Computed values

## AgNCO (P2_1/m, #11)
HSE06+D3 results
calculated band gap: 4.48 eV

## MnFe3Ni (R3m, #160)
HSEsol results
calculated band gap: 0.00 eV

## ZnTa2O6 (Imm2), (100) surface, 5.6 Å film
DFT-HSE06 results
calculated band gap: 5.41 eV
lab value: bulk ZnTa2O6 (Pbcn): band gap = 4.36 eV

## tetragonal scheelite BiVO4(101) surface, thickness t = 9.3 Å
DFT-r2SCAN results
calculated band gap: 2.96 eV

## CsK2AsO4 (I-42m)
r²SCAN+D3(BJ) results
calculated band gap: 4.35 eV

## ordered Mo0.75W0.25Se2 (Imm2, #44)
GW (G₀W₀@r²SCAN) results
calculated band gap: 1.24 eV

## ordered MgSe0.25Te0.75 (R3m, #160)
HSEsol results
calculated band gap: 2.71 eV

## Cs4K4Te3Se (I4mm)
DFT-PBEsol results
calculated band gap: 1.98 eV

## Bi2OSF2(110) surface (Pmc2_1, #26), thickness t = 3.4 Å
DFT-HSE06 results
calculated band gap: 2.86 eV

## SrSnS2(100) surface (Pmn2_1, #31), thickness t = 4.1 Å
DFT-HSE06 results
calculated band gap: 2.64 eV

## La2Au2Ga (P4/mbm)
DFT-PBEsol results
calculated band gap: 0.00 eV

## Nb5Pd4Au(110) surface (P4/mmm, #123), thickness t = 7.9 Å
DFT-HSE06 results
calculated band gap: 0.00 eV